First-principles data

With r2SCAN+SOC, we obtain for Pt on the Pd site in hexagonal LaPdGa (P$\bar{6}$m2) (16.7% Pt doping) a density of states within about 0.4 eV of the Fermi level of 0.704 states/eV per atom.

Calculations on trigonal In$_{3}$Al$_{5}$N$_{7}$P (P3m1) with PBEsol yield a density of states within about 0.4 eV of the Fermi level of 0.151 states/eV per atom.

Calculations on Co on the Ni site (site 2 of 3) in tetragonal Fe$_{3}$Pt$_{2}$Ni$_{5}$ (P4/mmm) (20% Co doping) with r2SCAN yield a density of states within about 0.4 eV of the Fermi level of 0.892 states/eV per atom, a spin polarisation near the Fermi level of -60.87 %, a net spin moment of the cell of 13.98 μB and a largest spin moment on one atom of 3.005 μB.

Calculations on tetragonal HfPt$_{9}$Zn$_{2}$ (P4/mmm) with MS-PBEl yield a density of states within about 0.4 eV of the Fermi level of 0.643 states/eV per atom.

With r2SCAN, we obtain for RuAgSn4 (Fmmm) a density of states within about 0.4 eV of the Fermi level of 0.356 states/eV per atom.

Calculations on Ga substituting for Al (14-fold site) in PtNi2Al3 (P4/mmm) (1 in 12) with LDA (VWN) yield a density of states within about 0.4 eV of the Fermi level of 0.402 states/eV per atom.

With PBEsol, we obtain for hexagonal YNi$_{2}$Al$_{3}$ (P6/mmm) a density of states within about 0.4 eV of the Fermi level of 0.463 states/eV per atom.

With HSE06, we obtain for V(Ru)⁰ (site 3 of 4) in Al₆IrNiRu₄ (P4mm) (48-atom cell) a density of states within about 0.4 eV of the Fermi level of 0.346 states/eV per atom.

With r2SCAN+D3(BJ)-ATM+SOC, we obtain for tetragonal LaRhPF (P4/nmm) a density of states within about 0.4 eV of the Fermi level of 0.457 states/eV per atom.

With HSE06, we obtain for Si substituting for Sn in L12 Pt3Sn (Pm-3m) (25% Si) a density of states within about 0.4 eV of the Fermi level of 0.180 states/eV per atom.

Calculations on rhombohedral CrTi$_{2}$NbN$_{4}$ (R3m) with r2SCAN yield a density of states within about 0.4 eV of the Fermi level of 0.388 states/eV per atom, a spin polarisation near the Fermi level of 2.06 % and a largest spin moment on one atom of 2.431 μB.

Calculations on Cu3SbSe4 (I-42m) with r2SCAN+SOC yield a density of states within about 0.4 eV of the Fermi level of 0.332 states/eV per atom.

With HSEsol, we obtain for monoclinic Hf$_{2}$TaSe$_{3}$Te$_{3}$ (Cm) a density of states within about 0.4 eV of the Fermi level of 0.309 states/eV per atom.

With r2SCAN, we obtain for a neutral vacant Pd site (site 3 of 5) in tetragonal ZrPd$_{14}$Au (P4/mmm) (32 atoms/cell) a density of states within about 0.4 eV of the Fermi level of 1.169 states/eV per atom.

With LDA, we obtain for Lu on the vanadium site in B2 VRu (1-in-16 replacement) (remark: doubtful) a density of states within about 0.4 eV of the Fermi level of 1.446 states/eV per atom.

Calculations on a neutral C vacancy (site 3 of 6) in Hf2WSi3C6 (P3m1) (36-atom cell) with TASK yield a density of states within about 0.4 eV of the Fermi level of 0.225 states/eV per atom.

With PBEsol, we obtain for Ni on the Ir site in cubic MgIrCuAl (F$\bar{4}$3m) (1-in-8 replacement) (remark: doubtful) a density of states within about 0.4 eV of the Fermi level of 0.375 states/eV per atom.

Calculations on Ta on the Nb site (site 2 of 3) in monoclinic Nb$_{3}$WS$_{8}$ (Cm) (1-in-9 replacement) with rVV10 yield a density of states within about 0.4 eV of the Fermi level of 0.561 states/eV per atom.

Calculations on triclinic Fe$_{4}$Pt$_{4}$Ni$_{5}$ (P$\bar{1}$) with PBEsol (remark: doubtful: it relaxed to a cell whose proportions differ from the given one's by over 8%) yield a density of states within about 0.4 eV of the Fermi level of 0.911 states/eV per atom, a spin polarisation near the Fermi level of -47.02 % and a largest spin moment on one atom of 2.928 μB.

Calculations on triclinic Au$_{5}$GaSn$_{4}$ (P1) with HSE06 yield a density of states within about 0.4 eV of the Fermi level of 0.346 states/eV per atom.

Calculations on Hf2ZrCu5 (I4/mmm) with r2SCAN yield a density of states within about 0.4 eV of the Fermi level of 0.557 states/eV per atom and an energy of mixing from Zr3Cu5 and Hf3Cu5 in the P4/mmm structure of -1.656 meV/atom.

With PBEsol, we obtain for Pb substituting for Sb in Ti5CuSb3 (P63/mcm) (1 in 12) a density of states within about 0.4 eV of the Fermi level of 0.758 states/eV per atom.

With HSEsol, we obtain for neutral antisite Mg on the Hf sublattice (site 1 of 2) in monoclinic MgHf$_{4}$S$_{8}$ (C2/m) (26 atoms/cell) a density of states within about 0.4 eV of the Fermi level of 0.252 states/eV per atom.

With r2SCAN, we obtain for Zr on the Hf site (site 2 of 2) in orthorhombic ordered Hf$_{0.75}$Ti$_{0.25}$N (Cmmm) (16.7% Zr doping) a density of states within about 0.4 eV of the Fermi level of 0.344 states/eV per atom.

Calculations on N substituting for C (next to 6 Ti) in Ta2Ti3C5 (R-3m) (1 in 20) with r2SCAN yield a density of states within about 0.4 eV of the Fermi level of 0.259 states/eV per atom.

With r2SCAN+SOC, we obtain for a neutral vacant Ca site in rhombohedral Ca$_{3}$TaNb$_{3}$N$_{8}$ (R$\bar{3}$m) (30 atoms/cell) a density of states within about 0.4 eV of the Fermi level of 0.224 states/eV per atom.

Calculations on Nb substituting for W (next to 6 Mo and 2 W) in W5Mo7 (C2/m) (1 in 15) with PBEsol (remark: doubtful) yield a density of states within about 0.4 eV of the Fermi level of 0.537 states/eV per atom.

Calculations on Cd on the Al site (site 1 of 3) in tetragonal Ru$_{7}$CuAl$_{6}$ (P4/mmm) (16.7% Cd doping) with HISS yield a density of states within about 0.4 eV of the Fermi level of 0.676 states/eV per atom.

Calculations on Zn on the Ni site in tetragonal Ni$_{4}$Si (I4/m) (4.17% Zn doping) with PBEsol yield a density of states within about 0.4 eV of the Fermi level of 1.054 states/eV per atom.

With PBEsol, we obtain for neutral antisite Mo on the Al sublattice in tetragonal ordered W$_{0.5}$Mo$_{2.5}$Al (P$\bar{4}$m2) (32 atoms/cell) a density of states within about 0.4 eV of the Fermi level of 0.521 states/eV per atom.

With HSE06, we obtain for orthorhombic CoCuAl$_{2}$ (Cmme) a density of states within about 0.4 eV of the Fermi level of 0.093 states/eV per atom.

Calculations on a neutral B vacancy (3-fold site) in MoMn2B4 (Immm) (35-atom cell) with r2SCAN+rVV10 yield a density of states within about 0.4 eV of the Fermi level of 0.299 states/eV per atom, a spin polarisation near the Fermi level of -16.28 %, a net spin moment of the cell of 22.68 μB and a largest spin moment on one atom of 2.541 μB.